DFT results

BiAm3 (P6_3/mmc, no. 194) | r2SCAN+rVV10 | unscreened free-carrier plasma energy ħω_p: 2.71 eV | smallest eigenvalue of the unscreened plasma frequency tensor: 2.52 eV | lowest bulk plasmon energy: 11.04 eV | solar-weighted absorptance of an optically thick sample: 48 % | light transmittance τv of a 10 nm layer: 28 % | spectral width of the hyperbolic regime: 0.00 eV